Crystal & Method & Si-Cl bond length in the transition state (breaking bond) [angstrom] & Magnitude of the TS imaginary frequency with the slab atoms held fixed [cm⁻¹] & Transition-state net Bader charge of the adsorbate [e] & Zero-point energy contribution to the forward activation barrier [eV] \\
\hline
surface decomposition of SiCl2F2* to SiClF2* + Cl* on the Si termination of Mo5Si3(110) & rev-vdW-DF2 & 2.18 & 81 & -0.25 & -0.02 \\